GaCr3Zn2Se8 (R-3m), neutral selenium monovacancy (next to 2 Cr, 1 Ga and 1 Zn), 28-atom supercell, elemental reference states by DFT-LDA (remark: not the ground state; doubtful: it includes the strain energy of another functional's geometry) => formation energy 2.82 eV
Ag11NaSb4O16 (P2) by HSE => hole mass (harmonic mean over directions) 2.166 m_e
Al5Au7 (C2/m), silver incorporated on the gold sublattice (next to 4 Al and 9 Au), sublattice concentration 1/21 by r²SCAN+SOC => density of states within about 0.4 eV of the Fermi level 0.255 states/eV per atom
V2Pt2SSe7 (Pm), neutral S-on-Se antisite (site 7 of 7), 24-atom cell, from the pure elements by r²SCAN (remark: doubtful: it includes the strain energy of another functional's geometry) => formation energy -0.09 eV
InWO4 (Cmmm), neutral indium-on-tungsten antisite, 24-atom simulation cell by r²SCAN (remark: doubtful: the average over energy may be far from the value at the Fermi level itself, and can even change the other way) => density of states within about 0.4 eV of the Fermi level 0.164 states/eV per atom
Bi3InTe6 (Cmc21), (010) surface, 7.6 Å film by revTPSS (remark: doubtful: it includes the strain energy of another functional's geometry) => surface energy 0.17 J/m²
KBiSSe (R3m), (11-20) surface, 8.3 Å film by HSE12s => calculated smallest direct gap 2.579 eV
Zr4PN2 (Cmcm) by r²SCAN => lattice constant a 3.398 Å, lattice constant b 10.87 Å, lattice constant c 11.40 Å